{"compound": "AlCu2Y", "space_group": "R-3m", "method": "DFT-r2SCAN", "states at the Fermi level [per eV per atom]": 0.35}
{"compound": "B6Ti2Zr", "space_group": "P6/mmm", "method": "DFT-r2SCAN", "states at the Fermi level [per eV per atom]": 0.11}
{"compound": "Fe3Ni12Si", "space_group": "P4/mmm", "method": "DFT-r2SCAN", "states at the Fermi level [per eV per atom]": 0.61}
{"compound": "Nb6PdRu", "space_group": "Pm-3", "method": "DFT-r2SCAN", "states at the Fermi level [per eV per atom]": 0.70}
{"compound": "CoIr", "space_group": "C2/m", "method": "DFT-r2SCAN", "states at the Fermi level [per eV per atom]": 1.01}
{"compound": "Ag2CuY3", "space_group": "P4/mmm", "method": "DFT-r2SCAN", "states at the Fermi level [per eV per atom]": 0.55}
{"compound": "MoRu3", "space_group": "Pmmn", "method": "DFT-r2SCAN", "states at the Fermi level [per eV per atom]": 0.98}
{"compound": "SrMgPt", "space_group": "Pnma", "method": "DFT-r2SCAN", "states at the Fermi level [per eV per atom]": 0.31}
{"compound": "GaNb2Ni9", "space_group": "P4/mmm", "method": "DFT-r2SCAN", "states at the Fermi level [per eV per atom]": 0.65}
{"compound": "Ir3La2MgSb4", "space_group": "P-4m2", "method": "DFT-r2SCAN", "states at the Fermi level [per eV per atom]": 0.35}
{"compound": "AlTiZr", "space_group": "Cmcm", "method": "DFT-r2SCAN", "states at the Fermi level [per eV per atom]": 0.61}
{"compound": "PdSnV6", "space_group": "Pm-3", "method": "DFT-r2SCAN", "states at the Fermi level [per eV per atom]": 1.16}
{"compound": "CrPd5Pt2", "space_group": "Pbam", "method": "DFT-r2SCAN", "states at the Fermi level [per eV per atom]": 1.37}
{"compound": "Au3CuLa4", "space_group": "Pmm2", "method": "DFT-r2SCAN", "states at the Fermi level [per eV per atom]": 0.64}
{"compound": "Ga2Mg3Rh3", "space_group": "Immm", "method": "DFT-r2SCAN", "states at the Fermi level [per eV per atom]": 0.21}
{"compound": "Ca6Ge2Sn", "space_group": "Immm", "method": "DFT-r2SCAN", "states at the Fermi level [per eV per atom]": 0.20}